According to MACE-MPA-0 (machine-learned potential), a (110) slab of Ta (#229) (21.1 Å thick film) has a surface energy σ of 2.21 J m-2. In experiments on Ta (Im-3m), the mean surface energy is 2.5 J/m² (solid-vapor, at the melting point).
At the rev-vdW-DF2 level, the (100) surface of NbTi (Cmmm) (6.4 Å film) (remark: doubtful: it includes the strain energy of another functional's geometry) shows a surface energy σ of 2.22 J m-2.
According to r²SCAN, a (11-20) slab of AgCoO2 (#166) (8.5 Å thick film) (remark: doubtful: it includes the strain energy of another functional's geometry) has a surface energy σ of 1.66 J m-2.
At the GGA-PBE level, a (001) slab of ordered Hf0.25Zr0.75O2 (#71) (6.9 Å thick film) shows a surface energy σ of 0.66 J m-2.
According to PET-MAD-S 1.6+D3(BJ) (machine-learned potential), the (110) surface of rutile TiO2 (P42/mnm) (6.4 Å film) has a surface energy σ of 0.75 J m-2. Experiment gives TiO2 (rutile, P42/mnm) a mean surface energy of 2.2 J/m² (calorimetry).
According to GGA-PBEsol, a (11-20) slab of L11 CoPt (6.7 Å thick film) has a surface energy σ of 2.40 J m-2.
According to GGA-PBEsol, a (100) slab of PtCu2 (#12) (15.8 Å thick film) (remark: doubtful: it includes the strain energy of another functional's geometry) has a surface energy σ of 2.19 J m-2.
At the DFT-LDA level, the (10-10) surface of wurtzite ZnO (P63mc) (8.5 Å film) (remark: doubtful: it includes the strain energy of another functional's geometry) shows a surface energy σ of 1.01 J m-2.